crystal  space group  theory  result  measured
monoclinic CdZn2O3  Cc, monoclinic  Boltzmann equation in r²SCAN  share of the lattice thermal conductivity that is tunnelling between modes at 300 K by the Boltzmann equation in r2SCAN 2.11 %; ratio of the best direction's lattice thermal conductivity to the worst's at 300 K by the Boltzmann equation in r2SCAN 1.19; lattice thermal conductivity in its worst direction at 300 K by the Boltzmann equation in r2SCAN 9.23 W/(m K); mean width of the phonons, as a share of their frequency, at 300 K by the Boltzmann equation in r2SCAN 1.04 %; mean lattice thermal conductivity at 300 K by the Boltzmann equation in r2SCAN 10.18 W/(m K)  -
2H-SiC  -  Boltzmann equation in r²SCAN  share of the lattice thermal conductivity that is tunnelling between modes at 300 K by the Boltzmann equation in r2SCAN 0.00 %; ratio of the best direction's lattice thermal conductivity to the worst's at 300 K by the Boltzmann equation in r2SCAN 1.17; lattice thermal conductivity in its worst direction at 300 K by the Boltzmann equation in r2SCAN 428.96 W/(m K); mean width of the phonons, as a share of their frequency, at 300 K by the Boltzmann equation in r2SCAN 0.10 %; mean lattice thermal conductivity at 300 K by the Boltzmann equation in r2SCAN 477.36 W/(m K); mean lattice thermal conductivity in r2SCAN at 300 K in grains of 20 nm 34.3 W/(m K)  SiC (6H, P63mc): thermal conductivity 4.9 W/(cm K), or 490 W/(m K) (300 K)
B-type Gd2O3  -  Boltzmann equation in r²SCAN  share of the lattice thermal conductivity that is tunnelling between modes at 300 K by the Boltzmann equation in r2SCAN 16.80 %; mean width of the phonons, as a share of their frequency, at 300 K by the Boltzmann equation in r2SCAN 5.06 %  -
CsSr2I5  P21/c  Boltzmann equation in r²SCAN  share of the lattice thermal conductivity that is tunnelling between modes at 300 K by the Boltzmann equation in r2SCAN 50.39 %; ratio of the best direction's lattice thermal conductivity to the worst's at 300 K by the Boltzmann equation in r2SCAN 1.09; lattice thermal conductivity in its worst direction at 300 K by the Boltzmann equation in r2SCAN 0.30 W/(m K); mean width of the phonons, as a share of their frequency, at 300 K by the Boltzmann equation in r2SCAN 7.11 %; mean lattice thermal conductivity in r2SCAN at 300 K 0.31 W/(m K)  -
AlSbO4  P2/c  Boltzmann equation in r²SCAN  share of the lattice thermal conductivity that is tunnelling between modes at 300 K by the Boltzmann equation in r2SCAN 1.17 %; ratio of the best direction's lattice thermal conductivity to the worst's at 300 K by the Boltzmann equation in r2SCAN 1.36; lattice thermal conductivity in its worst direction at 300 K by the Boltzmann equation in r2SCAN 20.77 W/(m K); mean width of the phonons, as a share of their frequency, at 300 K by the Boltzmann equation in r2SCAN 0.67 %; mean lattice thermal conductivity at 300 K by the Boltzmann equation in r2SCAN 24.40 W/(m K)  -
triclinic Ba2SiSb4  P-1, triclinic  Boltzmann equation in r²SCAN  share of the lattice thermal conductivity that is tunnelling between modes at 300 K by the Boltzmann equation in r2SCAN 8.26 %; mean width of the phonons, as a share of their frequency, at 300 K by the Boltzmann equation in r2SCAN 1.82 %  -
orthorhombic Ca3AlSb3  Pnma, orthorhombic  Boltzmann equation in r²SCAN+rVV10  share of the lattice thermal conductivity that is tunnelling between modes at 300 K by the Boltzmann equation in r2SCAN 8.48 %; ratio of the best direction's lattice thermal conductivity to the worst's at 300 K by the Boltzmann equation in r2SCAN 2.38; lattice thermal conductivity in its worst direction at 300 K by the Boltzmann equation in r2SCAN 1.17 W/(m K); mean width of the phonons, as a share of their frequency, at 300 K by the Boltzmann equation in r2SCAN 1.61 %; mean lattice thermal conductivity at 300 K by the Boltzmann equation in r2SCAN 1.91 W/(m K)  -
triclinic TlSbSe2  P-1, triclinic  Boltzmann equation in r²SCAN+rVV10  share of the lattice thermal conductivity that is tunnelling between modes at 300 K by the Boltzmann equation in r2SCAN 28.59 %; ratio of the best direction's lattice thermal conductivity to the worst's at 300 K by the Boltzmann equation in r2SCAN 1.94; lattice thermal conductivity in its worst direction at 300 K by the Boltzmann equation in r2SCAN 0.34 W/(m K); mean width of the phonons, as a share of their frequency, at 300 K by the Boltzmann equation in r2SCAN 6.78 %; mean lattice thermal conductivity in r2SCAN with dispersion forces at 300 K 0.50 W/(m K)  -
orthorhombic HfSnO4  P2_12_12, orthorhombic  Boltzmann equation in r²SCAN  share of the lattice thermal conductivity that is tunnelling between modes at 300 K by the Boltzmann equation in r2SCAN 2.00 %; ratio of the best direction's lattice thermal conductivity to the worst's at 300 K by the Boltzmann equation in r2SCAN 1.68; lattice thermal conductivity in r2SCAN at 300 K in the worst direction 9.10 W/(m K); mean width of the phonons, as a share of their frequency, at 300 K by the Boltzmann equation in r2SCAN 1.11 %; mean lattice thermal conductivity at 300 K by the Boltzmann equation in r2SCAN 13.01 W/(m K)  -
monoclinic HfZrO4  P2_1, monoclinic  Boltzmann equation in r²SCAN  share of the lattice thermal conductivity that is tunnelling between modes at 300 K by the Boltzmann equation in r2SCAN 5.00 %; ratio of the best direction's lattice thermal conductivity to the worst's at 300 K by the Boltzmann equation in r2SCAN 1.30; lattice thermal conductivity in r2SCAN at 300 K in the worst direction 7.80 W/(m K); mean width of the phonons, as a share of their frequency, at 300 K by the Boltzmann equation in r2SCAN 1.80 %; mean lattice thermal conductivity at 300 K by the Boltzmann equation in r2SCAN 8.82 W/(m K)  -
tetragonal Be2SnGeP4  I-4, tetragonal  Boltzmann equation in r²SCAN  share of the lattice thermal conductivity that is tunnelling between modes at 300 K by the Boltzmann equation in r2SCAN 0.15 %; ratio of the best direction's lattice thermal conductivity to the worst's at 300 K by the Boltzmann equation in r2SCAN 1.16; lattice thermal conductivity in its worst direction at 300 K by the Boltzmann equation in r2SCAN 35.66 W/(m K); mean width of the phonons, as a share of their frequency, at 300 K by the Boltzmann equation in r2SCAN 0.27 %; mean lattice thermal conductivity at 300 K by the Boltzmann equation in r2SCAN 39.51 W/(m K)  -
cubic Mg3HgSe4  P-43m, cubic  Boltzmann equation in r²SCAN+rVV10  share of the lattice thermal conductivity that is tunnelling between modes at 300 K by the Boltzmann equation in r2SCAN 3.76 %; ratio of the best direction's lattice thermal conductivity to the worst's at 300 K by the Boltzmann equation in r2SCAN 1.00; lattice thermal conductivity in r2SCAN with dispersion forces at 300 K in the worst direction 3.10 W/(m K); mean width of the phonons, as a share of their frequency, at 300 K by the Boltzmann equation in r2SCAN 1.80 %; mean lattice thermal conductivity at 300 K by the Boltzmann equation in r2SCAN 3.09 W/(m K)  -
InGaTe2  Pm  Boltzmann equation in r²SCAN+rVV10  share of the lattice thermal conductivity that is tunnelling between modes at 300 K by the Boltzmann equation in r2SCAN 0.52 %; ratio of the best direction's lattice thermal conductivity to the worst's at 300 K by the Boltzmann equation in r2SCAN 6.92; lattice thermal conductivity in its worst direction at 300 K by the Boltzmann equation in r2SCAN 1.39 W/(m K); mean width of the phonons, as a share of their frequency, at 300 K by the Boltzmann equation in r2SCAN 0.90 %; mean lattice thermal conductivity at 300 K by the Boltzmann equation in r2SCAN 6.55 W/(m K)  -
HfO2  Pca21  Boltzmann equation in r²SCAN  share of the lattice thermal conductivity that is tunnelling between modes at 300 K by the Boltzmann equation in r2SCAN 3.39 %; ratio of the best direction's lattice thermal conductivity to the worst's at 300 K by the Boltzmann equation in r2SCAN 1.20; lattice thermal conductivity in r2SCAN at 300 K in the worst direction 10.3 W/(m K); mean width of the phonons, as a share of their frequency, at 300 K by the Boltzmann equation in r2SCAN 1.66 %; mean lattice thermal conductivity at 300 K by the Boltzmann equation in r2SCAN 11.02 W/(m K)  HfO2 (phase not stated): thermal conductivity 1.67 W/(m K) (311 K)
tetragonal MgHgZn2Se4  I-42m, tetragonal  Boltzmann equation in r²SCAN+rVV10  share of the lattice thermal conductivity that is tunnelling between modes at 300 K by the Boltzmann equation in r2SCAN 4.00 %; ratio of the best direction's lattice thermal conductivity to the worst's at 300 K by the Boltzmann equation in r2SCAN 1.31; lattice thermal conductivity in its worst direction at 300 K by the Boltzmann equation in r2SCAN 1.97 W/(m K); mean width of the phonons, as a share of their frequency, at 300 K by the Boltzmann equation in r2SCAN 2.30 %; mean lattice thermal conductivity in r2SCAN with dispersion forces at 300 K 2.38 W/(m K)  -
Cs2Hg2ZnSnSb4  Pmn21  Boltzmann equation in r²SCAN  share of the lattice thermal conductivity that is tunnelling between modes at 300 K by the Boltzmann equation in r2SCAN 15.61 %; mean width of the phonons, as a share of their frequency, at 300 K by the Boltzmann equation in r2SCAN 3.53 %  -